r2SCAN meta-GGA predicts that Au3YF12 [#167] (remark: without LO-TO splitting) has an ω_max(Γ) of 643 cm⁻¹.